compound; space group; system; theory; result
MgZn3S2Se2; P3m1, no. 156; -1.5% uniaxial deformation along [0001]; PBE; "energy relative to the unstrained cell 1.488 meV/atom; uniaxial stress, positive in tension -1.402 GPa"
Li8HfO6; R-3, no. 148; +2% uniaxial deformation along [0001]; MACE-MPA-0 (machine-learned potential); volume 9.2 Å³ per atom